Simulation summary

formula, symmetry, system, theory, remark, result, experimental value
monoclinic Ge2 Sn1 Te3, Cm, "neutral Vac_Te (site 4 of 6), 36-atom cell, chemical potentials of the pure elements", DFT-PBEsol, -, defect formation energy 2.31 eV, -
tetragonal Co3 Ga2 Ir1 Mn2, P-4m2, "neutral Ga_Ir, 32-atom cell, chemical potentials of the pure elements", PET-OMat-S (machine-learned potential), -, defect formation energy 0.87 eV, -
tetragonal Ca1 Co1 P2 Rh1, I-4m2, "(1 0 0) facet, d_slab = 3.9 Å", optPBE-vdW, doubtful: it includes the strain energy of another functional's geometry, surface energy σ 1.30 J m⁻², -
RhSn4, Ccce, "(110) surface, 11.1 Å film", DFT-PBEsol, -, average DOS within approximately ±0.2 eV of the Fermi level 0.399 states/eV per atom, -
orthorhombic C1 Na1 Np1 O5, Pmn21, "neutral Vac_O (site 4 of 4), 32-atom simulation cell", LDA+U, -, total spin moment m_s of the cell 8 Bohr magnetons; maximum site-projected spin moment 1.538 Bohr magnetons, -
1T-niobium disulphide, P-3m1, "Ru_Nb, 1 of 9 replaced", DFT (LDA), doubtful: it includes the strain energy of another functional's geometry, energy of substitution 1.89 eV, -
monoclinic Au2 Ni1, C2/m, "(0 0 1) facet, d_slab = 6.7 Å", MACE-MPA-0 (machine-learned potential), -, surface energy σ 0.96 J m⁻², -
9R copper, -, "(10-11) facet, d_slab = 10.8 Å", WC, doubtful: it includes the strain energy of another functional's geometry, surface energy σ 1.67 J m⁻², Cu (Fm-3m): mean surface energy 1.725 J/m² (crystal-vapor)
tetragonal C2 Si1 Ta1, P-4m2, "neutral C_Si, 32-atom cell, chemical potentials of the pure elements", rev-vdW-DF2, doubtful: it includes the strain energy of another functional's geometry, defect formation energy 4.27 eV, -
rhombohedral In1 Sb3 Se1 Te5, R3m, "neutral Se_Te (site 4 of 5), 40-atom cell, chemical potentials of the pure elements", rev-vdW-DF2, doubtful: it includes the strain energy of another functional's geometry, defect formation energy -0.20 eV, -
In1 O3 Sb1, -, free-standing 2D crystal, sX-LDA, -, electron affinity χ 2.30 eV, -
orthorhombic ordered NiGe0.5Si0.5, Pmc21, "(0 1 0) facet, d_slab = 5.6 Å", DFT (LDA), -, WF 4.42 eV, -
Pt2 Rh1 Zn1, -, "(100)-cut slab, ~8 Å thick ({110} of the parent tetragonal lattice), outermost Pt replaced by Ir", DFT-PBEsol, -, average DOS within approximately ±0.2 eV of the Fermi level 1.199 states/eV per atom, -
MgSc5Zn4, P4/mmm, -, DFT (r2SCAN), -, calculated E_gap 0.00 eV, -
hexagonal As1 B2 Ta3, P63/mmc, "neutral Ta_i, 36-atom cell, chemical potentials of the pure elements", hybrid DFT (HSE06), doubtful: it includes the strain energy of another functional's geometry, defect formation energy 6.88 eV, -
tetragonal palladium(II) sulfide (PdS), P42/mmc, "(1 0 1) facet, d_slab = 6.0 Å", DFT-PBEsol, -, WF 5.68 eV, -